Calculations on an N vacancy with added F near the interface of Si₃N₄ on the polar faces of Al₀.₂₅Ga₀.₇₅N (1.2 Å on the a-Si₃N₄ side of interface 1, Al₀.₂₅Ga₀.₇₅N(0001) metal face) with HISS (remark: one site in one model; shallow levels aren't counted) yield a stable defect charge at E_F − E_V = 0, with E_V that of Al₀.₂₅Ga₀.₇₅N of 2 e and an equilibrium charge state with E_F at the conduction band edge of Al₀.₂₅Ga₀.₇₅N of 0.00 e.
Calculations on a V_N–2F complex near the interface of SiO₂ on the polar Al₀.₂₅Ga₀.₇₅N faces (interface 1: metal-face Al₀.₂₅Ga₀.₇₅N(0001)/SiO₂, 1.3 Å into Al₀.₂₅Ga₀.₇₅N) with HSE (remark: one site in one model; shallow levels aren't counted; includes a wider rearrangement of the stack; the defect moves or rebonds away from this site; its depth differs with its charge) yield a stable defect charge at E_F − E_V = 0, with E_V that of Al₀.₂₅Ga₀.₇₅N of 1 e and an equilibrium charge state with E_F at the conduction band edge of Al₀.₂₅Ga₀.₇₅N of -1 e.